r²SCAN gives orthorhombic YNiB2 (Cmcm, no. 63) an average volume per atom of 12 Å3/atom.
r²SCAN gives CaAlSi (P-6m2) an average volume per atom of 22 Å3/atom.